When Pb2Si3C5 (P3m1) is calculated with PET-OMat-S (machine-learned potential), the min. optical phonon freq. at Γ (imag. as negative) is 47.78 cm^-1.
We ran PET-OMAD-S (machine-learned potential) on BiCd2 (P6/mmm) (using the In2Bi cell parameters) and found that its min. optical phonon freq. at Γ (imag. as negative) is -30.49 cm^-1.
When unstrained AlNaO2 (Pna21) is measured, the refractive index is 1.566 (at 589 nm). We ran DFT-PBE on alpha-AlNaO2 (uniaxial strain ε = -0.5% along [1-100]) and found that its min. optical phonon freq. at Γ (imag. as negative) is 190.4 cm^-1, its direction-averaged optical dielectric constant is 2.968 and its polarization-averaged long-wavelength refractive index is 1.723.
We ran DFT-PBEsol on AlInPSb (R3m) (under biaxial strain of +2% in the (0001) plane) and found that its min. optical phonon freq. at Γ (imag. as negative) is 49.74 cm^-1.